DFT results

| compound | space group | case | functional | remark | result |
|---|---|---|---|---|---|
| ordered Hg₀.₅Zn₀.₅S | P3m1, trigonal | gallium incorporated on the mercury sublattice (Ga_Hg) (site 3 of 3), sublattice concentration 1/9 | revPBE+D3(BJ) | doubtful: it includes the strain energy of another functional's geometry | substitutional energy -0.79 eV |
| NbSiC2 | P63mc | - | MACE-MPA-0 (machine-learned potential) | without LO-TO splitting | highest-frequency Γ mode without LO–TO splitting 561 1/cm |
| Al₆AsPSb₄ | P2, monoclinic | tin incorporated on the antimony sublattice (Sn_Sb) (site 1 of 2), sublattice concentration 1/8 | PBE+D3(BJ) | doubtful | net μ_spin per cell 0.206 μB; maximum atom-resolved spin moment 0.083 μB |
| NiAs-type PtSn | - | gallium incorporated on the platinum sublattice (Ga_Pt), sublattice concentration 1/16 | GGA-PBEsol | - | lattice constant a 4.158 angstrom; unit-cell parameter c 5.395 angstrom; average distance from the dopant site to its 8 nearest neighbors 2.779 angstrom; ΔV_atom/V_atom 0.799 % |